Calculated properties

Pt₂B, film with its surfaces parallel to the (010) planes, thickness of about 8 Å, with substitution of the outermost Pt by Pd by DFT (PBEsol) => electron work function 4.59 eV
(100) orthorhombic FeLaSi₂ surface (space group Cmcm, #63), slab thickness = 10.3 Å by DFT (PBEsol) => electron work function 3.60 eV
SrNi2In2 (space group C2/m), (001) surface, 9.6 Å film by r²SCAN-L => electron work function 3.98 eV
HfZr2TiN2 (space group Amm2), (010) surface, 3.8 Å film by DFT (r2SCAN) => electron work function 3.48 eV
RuNb₈, film with its surfaces parallel to the (101) planes, film thickness ~9 Å, {310}-oriented with respect to the parent cubic axes, Ta in place of the outermost Nb by HSEsol (remark: doubtful: this k-mesh is coarse for a metal) => electron work function 3.85 eV
NiSn₂F₆, Ga dopant on a Ni site (Ga_Ni) in a sheet, sublattice concentration 1/4 by DFT (r2SCAN) => electron work function 4.25 eV
(112̄0) trigonal Al₂Ga₃Y surface (space group P3̄m1, #164), slab thickness = 11.3 Å by vdW-DF-C09 => electron work function 3.93 eV
(110) tetragonal InNb₃ surface (space group P4/mmm, #123), slab thickness = 9.6 Å by DFT (r2SCAN) => electron work function 4.67 eV